DFT results

With LDA, we obtain for wurtzite Al0.67Sc0.33N with Y on 16.7% of the cation sites ((0001) film at -1% biaxial strain, one quasi-random Al24Sc16Y8N48 cell) (remark: not checked against measurements) a v_L along c at constant D of 7.65 km s⁻¹. With HSE06 ΔSCF on r²SCAN+rVV10 geometries, we obtain for an N atom (bonded to H and 2 C, and to Hf of the surface) of intact adsorbed HNMe2 on amorphous HfO2 bearing 6.7 OH groups per square nanometer (at a coverage of 0.84/nm²) (remark: its lab check passed, but had no case like this; one small patch, and a learned potential made the glass) an E_B(N 1s) (adsorbate-free surface E_vac = 0, calibrated to one experimental line) of 404.84 eV. With r²SCAN, we obtain for interstitially incorporated Cu in amorphous Ta75Si25 (seeded in the largest open-volume sites and relaxed, site-averaged) (remark: this method missed its lab check; a learned potential made the glass; some hops don't start from their lowest state; single hops understate the barrier to diffusion) a minimum single-hop barrier of 0.97 eV and a solution energy at the easiest hop's saddle against bulk Cu of 1.73 eV. Calculations on the etch step NF3(g) → F (on 1 Pt) + NF2 (on 1 Pt) (NF3 breaking its N-F bond) on (111)-oriented platinum with a clean surface (1.07 nm² slab cell) with r²SCAN+rVV10 (remark: not checked against measurements; its electronic state is in doubt) yield an adsorption energy of the unreacted molecule (negative = exothermic) of -0.34 eV and an energy change from the separated reactants to the product of -1.60 eV. With scalar-relativistic ωB97M-V, we obtain for an isolated neutral Be–C atom pair (collision: head-on, energy: CM frame, electronic state: lowest found) (remark: not checked against measurements) a r_min at 1000 eV of 0.1583 Å and a r_min at 3000 eV of 0.0754 Å. Calculations on a C atom (in C16H41HfN4; bonded to 2 H, N and C; C-N 1.49 Å, C-C 1.51 Å; one of 3 alike) of reacted Hf(NEt2)4 (turned into C16H41HfN4 (with H from the slab, on O)) on amorphous SiO2 bearing 4.1 OH groups per square nanometer (at a coverage of 0.34/nm²) with PBEsol ΔSCF on r²SCAN+rVV10 geometries (remark: not checked against measurements; one small patch, and a learned potential made the glass; the surface is metastable, as it has a lower form; other products may be lower) yield a core-level C 1s binding-energy shift (relative to C bonded to 2 H, N and C in gaseous Hf(NEt2)4) of 0.83 eV. Calculations on interstitial P in YAG (Y3Al5O12) [Ia-3d, No. 230] with DD-RSH-CAM (remark: a lower state may be missing; an unsure finite-size correction; the host's gap may be too wide; this method missed its lab check) yield a trap level E_t − E_v (5+/3+) of 3.57 eV and a trap depth E_c − E_t (5+/3+) of 4.52 eV. With LDA, we obtain for wurtzite-type AlN with calcium substituted on 8.33% and silicon on 8.33% of the cation sites (fully relaxed, one Al40Ca4Si4N48 SQS, uniform switching through the layered hexagonal (P6_3/mmc) structure) (remark: not checked against measurements) a ferroelectric switching barrier of 204.1 meV per formula unit, an energy of the switched state relative to the initial state, with the dopant sites unchanged of 1.9 meV per formula unit and a ½ΔP on switching, c-axis component of 133.8 μC cm⁻².